DFT results

formula & space group & system & functional & density of states N(E) averaged over approximately E$_F$ ± 0.2 eV [states/eV per atom] \\
\hline
Zr3S5Te & P3m1 & -1.5% uniaxial strain along [11-20] & r2SCAN+SOC & 0.194 \\